formula, space group, case, method, result
Ba3Au, R-3m, "(11-20) surface, 13.8 Å film", r2SCAN, mean nearest-neighbor separation 3.547 Å; film thickness measured between the outermost atomic centers 11.77 Å; shortest interatomic distance 3.196 Å
(110)-oriented ordered TlBr0.8I0.2 surface, "I4/mmm, No. 139", d_slab = 6.6 Å, r2SCAN, mean nearest-neighbor separation 3.119 Å; film thickness measured between the outermost atomic centers 3.482 Å; shortest interatomic distance 3.068 Å
(101)-oriented alpha-FeSi2 surface, -, d_slab = 7.1 Å, r2SCAN, mean nearest-neighbor separation 2.268 Å; film thickness measured between the outermost atomic centers 5.624 Å; shortest interatomic distance 2.233 Å
TiNi3Zn2, P-3m1, "(10-10) surface, 7.1 Å film", r2SCAN, mean nearest-neighbor separation 2.378 Å; film thickness measured between the outermost atomic centers 5.803 Å; shortest interatomic distance 2.255 Å
(110)-oriented Co2Pd2Ni surface, "I4mm, No. 107", d_slab = 5.5 Å, r2SCAN, mean nearest-neighbor separation 2.437 Å; film thickness measured between the outermost atomic centers 4.002 Å; shortest interatomic distance 2.335 Å
Ba2CaTeO6, -, "film with its surfaces parallel to the (110) planes, around 12 angstroms thick, outermost oxygen swapped out for selenium", PBEsol, mean nearest-neighbor separation 2.185 Å; geometric thickness (center to center of the outermost atoms) 13.43 Å; distance from a substituent to the closest unsubstituted atom of the slab 2.849 Å
(110)-oriented Y2AuAg3 surface, "P4mm, No. 99", d_slab = 7.8 Å, r2SCAN, mean nearest-neighbor separation 2.935 Å; film thickness measured between the outermost atomic centers 5.465 Å; shortest interatomic distance 2.903 Å
Hf3N4, R-3m, "(11-20) surface, 5.1 Å film", HSE06, mean nearest-neighbor separation 2.066 Å; film thickness measured between the outermost atomic centers 3.816 Å; shortest interatomic distance 1.971 Å
(100)-oriented RuB surface, "Immm, No. 71", d_slab = 5.8 Å, r2SCAN, mean nearest-neighbor separation 1.974 Å; film thickness measured between the outermost atomic centers 4.186 Å; shortest interatomic distance 1.808 Å
(11-20)-oriented NbAu2 surface, "P6/mmm, No. 191", d_slab = 9.2 Å, r2SCAN, mean nearest-neighbor separation 2.711 Å; film thickness measured between the outermost atomic centers 7.251 Å; shortest interatomic distance 2.647 Å
CaWO4, P2/c, "(010) surface, 11.5 Å film", HSE06, mean nearest-neighbor separation 1.877 Å; film thickness measured between the outermost atomic centers 10.24 Å; shortest interatomic distance 1.751 Å
(11-20)-oriented Ti2CAs surface, "R-3m, No. 166", d_slab = 9.5 Å, r2SCAN, mean nearest-neighbor separation 2.208 Å; film thickness measured between the outermost atomic centers 8.893 Å; shortest interatomic distance 2.025 Å